First-principles data

GW (G₀W₀@HSE06) predicts that ordered Cd₀.₅Zn₀.₅Te (P-4m2) has a calculated band-gap energy of 2.23 eV.

HSE predicts that Ba₂Hf₇O₁₆ (R-3) has a calculated band-gap energy of 5.71 eV.

DD-RSH-CAM with spin-orbit coupling predicts that half-Heusler LiCdP (F-43m) has a calculated band-gap energy of 1.47 eV. In the lab, LiCdP (F-43m) shows a band gap of 1.3 eV (half-Heusler).

r²SCAN predicts that Sr₂MnO₃ (Pca2₁) has a calculated band-gap energy of 1.39 eV.